Calculated properties

Crystal; Symmetry; Case; Method; Calculated largest spacing between adjacent energy levels near the Fermi level [eV]; Calculated energy of the lowest unoccupied state relative to the highest occupied state [eV]
Ge4Se3Te; Pm; neutral Se-on-Te antisite, 32-atom cell; LDA; 0.746; 0.746
TiSi4C5; Cm; P substituting for Si (site 4 of 4), 1 in 12; GGA-PBEsol; 1.294; 0.000